Compound & Space group & Method & Principal plasma energy ratio ħω_p,mid/ħω_p,max & Planar-surface α$_{s}$ [%] & Visible light transmission (VLT) at 10 nm film thickness [%] & Plasmonic FOM (−Re ε/Im ε) at 633 nm & Reflectance R at λ = 633 nm [%] & ΔR between polarizations at 633 nm [points] \\
\hline
tetragonal CdNa$_{8}$ & I4/mmm & r2SCAN+rVV10 & 0.99 & 10 & 70 & 6.06 & 91 & 0 \\
trigonal Al$_{5}$Zn & P-3m1 & r2SCAN & 1 & 10 & 8 & 1.75 & 88 & 1 \\
rhombohedral MnMoV$_{6}$ & R-3m & r2SCAN & 0.93 & 35 & 17 & 0.07 & 59 & 1 \\
tetragonal Sc$_{4}$GeS$_{3}$ & I4/mmm & r2SCAN & 1 & 54 & 44 & 0.00 & 32 & 0 \\